Calculated properties

formula & symmetry & case & experimental value & method & remark & result \\
\hline
Ti6IrGa2 & P-62m & - & - & TASK & - & DOS within ~0.2 eV of E_F 0.951 states/eV per atom \\
monoclinic PtMoS₄ & C2/m & lattice fixed to that of PtMoSe₄ & - & DFT-LDA & - & DOS within ~0.2 eV of E_F 0.555 states/eV per atom \\
monoclinic Hf₂ReS₃Se₃ & Cm & - & - & SOGGA & - & DOS within ~0.2 eV of E_F 0.242 states/eV per atom \\
hexagonal close-packed manganese metal & - & at 10 GPa, starting from hcp & - & DFT-LDA & - & DOS within ~0.2 eV of E_F 1.206 states/eV per atom; relative enthalpy ΔH vs. the P63/mmc polymorph -18.20 meV atom⁻¹ \\
monoclinic Co₃Ag₂Cu₂ & C2/m & - & - & SOGGA & - & DOS within ~0.2 eV of E_F 0.780 states/eV per atom; spin polarisation near the Fermi level -57.80 %; maximum local spin moment 1.630 μB \\
orthorhombic Hf₃V & Cmcm & - & - & MS1 & - & DOS within ~0.2 eV of E_F 1.210 states/eV per atom \\
tetragonal Ag₃BiSe₄ & I4̄2m & - & - & r2SCAN+D3(BJ) & - & DOS within ~0.2 eV of E_F 0.470 states/eV per atom \\
tetragonal CuNiO₂ & I4₁22 & - & - & MS-B86bl & - & DOS within ~0.2 eV of E_F 0.624 states/eV per atom \\
tetragonal FeAu₅Ag₂ & I4/mmm & - & - & DFT-LDA & - & DOS within ~0.2 eV of E_F 0.770 states/eV per atom; spin polarisation near the Fermi level -64.23 %; maximum local spin moment 3.020 μB; magnetocrystalline anisotropy energy E_MCA (positive favors an easy axis) -0.033 meV atom⁻¹; uniaxial magnetocrystalline anisotropy constant K_u (positive for easy axis) -0.329 MJ/m³; orbital moment of the most magnetic element 0.021 μB \\
tetragonal HfRh₄Ag₂Si & P4/mmm & - & - & optB88-vdW & - & DOS within ~0.2 eV of E_F 0.572 states/eV per atom \\
monoclinic HfSnSe₂Te₂ & C2/m & - & - & rev-vdW-DF2 & - & DOS within ~0.2 eV of E_F 0.446 states/eV per atom \\
rhombohedral InGa₂BSb₄ & R3m & - & - & r2SCAN+SOC & - & DOS within ~0.2 eV of E_F 0.054 states/eV per atom \\
monoclinic AgAuS₂ & C2/m & ε_biax = +2.25% in the (010) plane & - & rev-vdW-DF2 & - & DOS within ~0.2 eV of E_F 0.106 states/eV per atom; strain-induced change in total energy 3.642 meV atom⁻¹; avg. in-plane stress (+ = tension) 1.303 GPa \\
orthorhombic Nb₃C₄ & Immm & - & - & HSE & - & DOS within ~0.2 eV of E_F 0.362 states/eV per atom; G_Hill 132.5 GPa; Hill-averaged Young's modulus 343.8 GPa; ν (Hill average) 0.297; v_L (polycrystal) 7.789 km s⁻¹; transverse elastic wave velocity in the polycrystal 4.182 km s⁻¹ \\
cubic AuGeSb & F4̄3m & ε_[110] = +3%, uniaxial & - & HSE12s & - & DOS within ~0.2 eV of E_F 0.204 states/eV per atom; avg. Fermi velocity v_F 8.471 10⁵ m/s \\
rhombohedral LaCuO₃ & - & ε_biax = -0.5% in the (0001) plane & - & HSE & - & DOS within ~0.2 eV of E_F 0.156 states/eV per atom \\
cubic MnAl (manganese aluminum) & Pm3̄m & ε_[111] = -0.75%, uniaxial & unstrained MnAl (τ, P4/mmm): ordered moment 1.94 μB (for Mn) & TM & - & DOS within ~0.2 eV of E_F 0.967 states/eV per atom; avg. Fermi velocity v_F 2.785 10⁵ m/s; spin polarisation near the Fermi level -83.09 %; maximum local spin moment 1.897 μB; strain-induced change in total energy 0.083 meV atom⁻¹; uniaxial tensile stress (negative in compression) -0.719 GPa \\
rhombohedral In₂Al₂N₃Sb & R3m & - & - & GGA-PBEsol & - & DOS within ~0.2 eV of E_F 0.183 states/eV per atom \\
orthorhombic Hf₄CO & Cmmm & - & - & r²SCAN & - & DOS within ~0.2 eV of E_F 0.416 states/eV per atom \\
YGe3 & Cmcm & +1% biaxial strain in the (100) plane & - & r²SCAN & - & DOS within ~0.2 eV of E_F 0.291 states/eV per atom; strain-induced change in total energy 2.027 meV atom⁻¹; avg. in-plane stress (+ = tension) 1.579 GPa \\
MnCr5 & Cmmm & - & - & mBEEF & - & DOS within ~0.2 eV of E_F 0.894 states/eV per atom \\
cubic CrIr₃ & Pm3̄m & ε_[111] = -0.75%, uniaxial & - & DFT-LDA & - & DOS within ~0.2 eV of E_F 0.730 states/eV per atom; avg. Fermi velocity v_F 5.649 10⁵ m/s; spin polarisation near the Fermi level 33.80 %; maximum local spin moment 1.313 μB; strain-induced change in total energy 1.738 meV atom⁻¹; uniaxial tensile stress (negative in compression) -5.518 GPa \\
PdSn & Pnma & +1.5% uniaxial strain along [100] & - & WC & - & DOS within ~0.2 eV of E_F 0.248 states/eV per atom \\
tetragonal NiCo₆Ag & P4/mmm & - & - & GGA-PBEsol & - & DOS within ~0.2 eV of E_F 1.188 states/eV per atom; spin polarisation near the Fermi level -74.95 %; maximum local spin moment 1.669 μB; magnetocrystalline anisotropy energy E_MCA (positive favors an easy axis) -0.032 meV atom⁻¹; uniaxial magnetocrystalline anisotropy constant K_u (positive for easy axis) -0.455 MJ/m³; orbital moment of the most magnetic element 0.082 μB \\
trigonal Mn₃Fe₂Pd & P3m1 & - & - & HSE & not the ground state & DOS within ~0.2 eV of E_F 0.383 states/eV per atom; spin polarisation near the Fermi level -36.61 %; maximum local spin moment 4.278 μB \\
cubic TiSb (titanium monoantimonide) & P2₁3 & - & - & TM & - & DOS within ~0.2 eV of E_F 0.515 states/eV per atom \\
Heusler GdAg₂In & - & +2.25% [110]/[001] shear strain & - & HISS & - & DOS within ~0.2 eV of E_F 0.259 states/eV per atom; spin polarisation near the Fermi level -13.52 %; maximum local spin moment 7.114 μB \\
tetragonal La₂Ir₃CuGa₄ & P4̄m2 & - & - & optPBE-vdW & - & DOS within ~0.2 eV of E_F 0.731 states/eV per atom \\
hexagonal SrAg₃Al₂ & P6/mmm & uniaxial ε_[0001] = +3%, ε_⊥ = 0 & - & AM05 & - & DOS within ~0.2 eV of E_F 0.456 states/eV per atom; uniaxial tensile stress (negative in compression) 3.833 GPa \\
orthorhombic V₃RhPt₄ & Amm2 & under 16 GPa pressure & - & r²SCAN & - & DOS within ~0.2 eV of E_F 0.918 states/eV per atom \\
rhombohedral PtSc₂SnO₆ & R3 & - & - & GGA-PBEsol & - & DOS within ~0.2 eV of E_F 0.599 states/eV per atom \\
trigonal TiPt₂S₂Se₄ & P3̄m1 & ε_biax = +1% in the (0001) plane & - & LAK & - & DOS within ~0.2 eV of E_F 0.284 states/eV per atom \\